[LAK on r2SCAN geometries] low-density non-crystalline InGaZnO4 (mass density 5.24 g/cm³), O atom (bonded to 1 Ga and 2 Zn at 1.84 to 1.90 Å), non-defective cell, melt-quench realization 5 (remark: such values missed their lab check; a learned potential made the glass): ¹⁷O quadrupolar coupling constant C_Q = 4.39 MHz